| Crystal | Space group | System | Method | Surface formation energy [J m⁻²] |
|---|---|---|---|---|
| Cd2Sn2Sb3P | C2 | (110) surface | r2SCAN+rVV10 | 0.61 |
| Y2Ir2Ge | C2/c | (11-1)-oriented surface | r²SCAN | 1.28 |
| CsHS2O7 | P-1 | (011) surface | r2SCAN+rVV10 | 0.24 |
| BaLa2S4 | I-42d | (321) surface | r²SCAN | 0.65 |